Computed values

## monoclinic HfO2 (P21/c), Lu on the Hf site, charge +1, spin 1, about C1 symmetry, nucleus: Hf with 7 O at 2.04 to 2.23 Å, 2.14 Å from the atom with the most spin
hybrid DFT (HSE06) results
remark: a lower, rearranged state exists; the isotropic part lacks core polarization
Hf-177 isotropic HFCC: -9.61 MHz
dipolar ¹⁷⁷Hf hyperfine coupling constant T (A∥ = a_iso + 2T): -0.40 MHz